Ti2MoC3 in Pnma / PET-OMat-S (machine-learned potential) / softest optical mode frequency at q = 0 (negative if unstable): 113.7 cm⁻¹
UTi2O6(110) surface in C2/m, 13.7 Å slab / PBEsol / surface energy σ: 0.85 J/m²
CuB2SnO6 in P-1, neutral v_O defect (site 2 of 3), relative to the pure elements, supercell of 30 atoms / SevenNet-l3i5 (machine-learned potential) / defect formation energy: 4.11 eV
ZnIn2GeN4(100) surface in I-42m, 11.9 Å slab / HSE06 / electron affinity χ: 5.97 eV
ZrTi2Ni9(0001) surface in R-3m, 18.7 Å slab / LDA (remark: doubtful: it includes the strain energy of another functional's geometry) / surface energy σ: 2.63 J/m²
CsNaPtAs2 in C2/c / DD-r²SCANH / calculated width of the largest electronic gap close to EF: 1.372 eV / calculated highest occupied to lowest unoccupied eigenvalue gap: 1.372 eV
SnSTe in Pmc21 / LDA / D(E) averaged from about 0.4 eV below to about 0.4 eV above EF: 0.286 states/eV per atom
CoPd5Cu6Sn4 in Fmmm / PBEsol / ρ: 10.36 g/cm^3 / mean NN distance: 2.699 angstrom / a-axis length: 7.684 angstrom / unit cell dimension b: 7.801 angstrom / lattice parameter c: 15.47 angstrom / mean nearest-neighbour (NN) distance of cobalt for a coordination number of 12: 2.733 angstrom